Simulation summary

AlAsGaN (P3m1), at 6 GPa by DFT-r2SCAN -> atomic volume 16 Å³ per atom
silicon(IV) chloride (I-42m) by rev-vdW-DF2 -> atomic volume 28 Å³ per atom